Ge7 Si6 Sn3 (Cm); HISS; N(E) within ~0.4 eV of EF 0.013 states/eV per atom
Ca2AgZn4Ge3 (P-4m2), neutral Ag-on-Zn antisite (site 3 of 3), 30-atom cell; HSE03; N(E) within ~0.4 eV of EF 0.242 states/eV per atom
Ag1 Ba2 Ir3 Sn4 (C222), Bi incorporated on the Sn sublattice (Bi_{Sn}) (site 1 of 3), 1-in-12 replacement; hybrid DFT (HSE06); N(E) within ~0.4 eV of EF 0.541 states/eV per atom
Au3 In4 Sb2(010) surface (Immm), 7.0-Å-thick slab; DFT (r2SCAN) (remark: doubtful: the cell's symmetry or starting geometry may have kept it from a lower structure); work function 4.31 eV